First-principles data

With ωB97X-D3(BJ), we obtain for the entrance-channel complex of the gas-phase ScCl₃ + SiF₄ → ScCl₂F + SiClF₃ exchange reaction (singlet state) a Si–Cl separation for the bond created by the reaction of 3.45 angstrom and a Si-Cl MBO (bond formed on reaction) of 0.05. Calculations on an H atom (neighbours Zn at 1.61 Å (which has 3 O), Ga at 1.90 Å (5 O); nearest O at 2.55 and 2.55 Å) at an O vacancy with one H 2.2 Å away (charge -1; as H on metal; the missing O was bonded to 1 In, 1 Ga and 1 Zn; the metals nearest to the vacant site are In at 1.6 Å, Ga at 1.7 Å, Zn at 2.5 Å, Zn at 2.7 Å and Ga at 3.7 Å) in amorphous InGaZnO4 with r2SCAN (remark: such values missed their lab check, which had only other elements; a learned potential made the glass; metals trap two of the electrons, and in HSE06 such forms are almost never as stable as charge +1) yield a ²H quadrupole coupling constant C_Q of 0.061 MHz and a ηQ of 0.32. With r2SCAN, we obtain for the P_Si–Y_Zr center in zircon-type ZrSiO₄ (lowest formation energy configuration for each q) (remark: not checked against measurements) a lowest principal value of the force dipole tensor at defect charge q = 0 (positive when it dilates the crystal) of 4.9 eV, an intermediate eigenvalue of the elastic dipole tensor in charge state 0 (positive for lattice expansion) of 9.6 eV and a largest principal value of the elastic dipole tensor in charge state 0 (positive for lattice expansion) of 9.6 eV. With r²SCAN+rVV10, we obtain for the band of the symmetric C-H stretch of CH2 bonded to C and N (3 modes per cell) at the reacting site after the step Si-H* + Hf(NEt2)4 → Si-Hf(NEt2)3* + HNEt2 on H-passivated Si(100)-2×1 surface made up of H–Si–Si–H dimers (simulation cell of 1.2 nm²) (remark: the product may have lower forms) a d_avg of the bonds involved in the stretching mode of 1.104 angstrom and a Cartesian harmonic force constant k coupling the two atoms along their bond of 26.7 eV/Å². With HSE06-D3(BJ)//r²SCAN+rVV10, we obtain for the ligand transfer F* + Zn(C2H5)2 → C2H5* + ZnF(C2H5), which hands C2H5 to the added Zr atom (originally bonded to 6 F) on β-ZrF₄(100) with one extra ZrF₄ unit (cell area 1.54 nm²) (remark: not checked against measurements; the product has a lower form) a ΔE (separated reactants → separated products) of 1.55 eV and a reaction energy of the product desorption step of 2.21 eV. Calculations on the reaction AlH3(N(CH3)3)* → AlH2(N(CH3)3)* + H* on Al-terminated Al3Ti(110) precovered with 15.0 F per nm² (A = 1.4 nm²) with r²SCAN+rVV10//rev-vdW-DF2 (remark: the same calculation in rev-vdW-DF2 missed its lab check on clean surfaces' barriers; the surface itself rearranges; the layer rearranges into a lower form than its reference; an adsorbed state may be short-lived; it may split as it lands; the layer has a lower arrangement that the search missed; the barrier may be far too high, as the path may not begin at the reactant's lowest pose; counts from the reactant's rearranged layer; the top may be too high, as its layer is in a higher form than the reactant's; may include a further rebuilding of the surface) yield an Ea from the adsorbed reactant of 1.00 eV. Calculations on the reaction Ru(dmbd)(CO)3* → Ru(CH3C(CH2)C(CH2)CH2)(CO)3* + H* on Ru(10-15) (dmbd: 2,3-dimethylbutadiene) with rev-vdW-DF2 (remark: this method puts whole depositions too far uphill) yield a reaction energy for separately adsorbed reactants and products of -0.22 eV. Calculations on an O atom (neighbours Ga at 1.87 Å (which has 4 O), Ga at 1.88 Å (4 O), Ga at 2.03 Å (3 O); 2.61 Å from the defect) at an O vacancy holding one H (charge -1; as H on metal; the missing O was bonded to 2 Ga and 1 Zn; nearest metals Ga at 1.7 Å, Ga at 2.0 Å, Zn at 2.2 Å, Ga at 3.6 Å and Ga at 3.6 Å) in amorphous gallium-zinc oxide (1:1 Ga:Zn) with r2SCAN (remark: such values missed their lab check; a learned potential made the glass; metals trap two of the electrons) yield a ¹⁷O quadrupole coupling constant (C_Q) of 5.26 MHz and a ηQ of 0.27. With transition-state theory with Eckart tunneling on r²SCAN-D4//ωB97X-D3(BJ), we obtain for the gas-phase silylation MnCp2 + SiH4 → Mn(SiH3)Cp + CpH (remark: not checked against measurements; a ground state's spin is unsure) a log₁₀[k∞(100 °C)/(cm³ molec⁻¹ s⁻¹)] of -27.5, a log₁₀[k∞(200 °C)/(cm³ molec⁻¹ s⁻¹)] of -24.3, a log₁₀[k∞(300 °C)/(cm³ molec⁻¹ s⁻¹)] of -22.1 and a log₁₀[k∞(400 °C)/(cm³ molec⁻¹ s⁻¹)] of -20.6. Calculations on an O atom (bonded to 2 Si at 1.60 to 1.62 Å with an angle of 161°; 4.1 Å from the defect's centre; 1.9 Å into the amorphous SiO2 from the interface) at a Si dangling bond (backed by three Si, a centre of the Pb family) (charge 0; spin moment 1 μB; 1.1 Å into the Si from the interface) in a stack of SiO₂ on (111) silicon (model 2) with r²SCAN ΔSCF on HSE06 geometries (remark: atoms' shifts narrowly missed their lab check; one small model of the interface; the mean of any spin-split line) yield an O 1s XPS peak shift toward higher binding energy from the average position inside the amorphous SiO₂ before the defect is introduced of -0.47 eV. Calculations on rock-salt CaO with 4 Zn for Ca in 16 formula units (one quasi-random cell, stress-free, space group P1) with r²SCAN+rVV10 (remark: not checked against measurements; functionals give different space groups) yield a relative contribution of O orbitals to the VB edge of 0.84, a relative contribution of Zn orbitals to the VB edge of 0.14, a relative contribution of Zn orbitals to the CB edge of 0.38, a relative contribution of Ca orbitals to the CB edge of 0.32 and a relative contribution of O orbitals to the CB edge of 0.30. Calculations on the nearest metal to an H on metal at interstitial H (charge -1) in amorphous gallium-zinc oxide (5:1 Ga:Zn) with LAK ΔSCF on r²SCAN geometries (remark: not checked against measurements; a learned potential made the glass; without the cell's charged background, about 0.2 eV higher per unit of positive charge; some sites include a lasting rearrangement of the glass; most sites probably have a lower form) yield a mean Ga 2p core-level binding-energy shift over 26 Ga sites (relative to the Ga mean in the defect-free film) of -0.22 eV, a Ga 2p BE shift vs. the defect-free film's Ga mean (lowest of 26 Ga sites) of -0.76 eV, a Ga 2p core-level shift (CLS) from the mean Ga 2p BE of the defect-free film, maximum across the 26 sites that are Ga of 0.29 eV, an average Ga 2p BE shift for the 11 sites with 3 O and 1 H nearest neighbors (vs. the Ga mean in the defect-free film) of -0.03 eV, an average Ga 2p BE shift for the 13 sites with 4 O and 1 H nearest neighbors (vs. the Ga mean in the defect-free film) of -0.34 eV and a mean Zn 2p core-level binding-energy shift over 6 Zn sites (relative to the Zn mean in the defect-free film) of 0.01 eV. With HSE06, we obtain for a Ge vacancy near the Ge/Si(001) interface with the Ge pseudomorphic (0.7 Å into the Ge from interface 1, at a site bonded to 2 Ge + 2 Si) (remark: one site in one model) a M_tot (spin) for charge state -1 of 1 μB, a minimum Si–Si distance across the vacancy (q = -1) of 2.76 angstrom and a peak single-atom spin from Hirshfeld population analysis, on Ge, in the -1 charge state of 0.16 μB. Calculations on O interstitial near the SiO₂/Si₃N₄ interface (on the a-SiO₂ side, 0.5 Å from interface 2, bonds to Si: 2 at charge +2, 2 at charge -2) with HISS (remark: one site in one model; includes a wider rearrangement of the stack; its depth differs with its charge; the same calculation in HSE06 missed its lab check) yield a (0/-2) charge transition level above the a-Si₃N₄ VBM of 2.01 eV. Calculations on substitutional S replacing the dangling-bond N of the Ga3 back-bonded site near the Al₂O₃–GaN(0001) interface (distance from interface 2 1.2 Å, within GaN, (000-1) N-face in contact with Al₂O₃) with HISS (remark: one site in one model; not checked against measurements) yield a passivation reaction energy (negative if exothermic) exchanging atoms with orthorhombic S8 and N2 molecules (Fermi level at mid-gap of GaN) of -1.98 eV. Calculations on α-Ga2O3 (R-3c) with Ta on 6.25% of the Ga sites (2.6×10²¹ cm⁻³) (periodic array of neutral dopants, at the undoped r2SCAN lattice, no spin-orbit coupling) with LAK on r²SCAN geometries (remark: not checked against measurements; dopant states pin the Fermi level, so the carrier count is an estimate) yield a mean energy of the third-lowest majority-spin Ta d conduction-band level relative to the VBM of 5.82 eV, a bottom of the third-lowest majority-spin Ta d level in the conduction band (above the valence band edge) of 5.78 eV, a top of the third-lowest majority-spin Ta d level in the conduction band (above the valence band edge) of 5.97 eV, a filling of the third-lowest majority-spin Ta d level in the conduction band of 0.0 % and a share on Ta of the third-lowest majority-spin Ta d level in the conduction band of 75 %.